Calculated properties

compound; case; theory; remark; VBM difference, Si minus amorphous SiO₂ [eV]; CBO, CBM of a-SiO₂ minus CBM of Si [eV]
stack of SiO2 on Si(001) (model 2); interface #1; TASK; "one small model of the interface; the same calculation in HSE06 missed its lab check"; 3.48; 4.01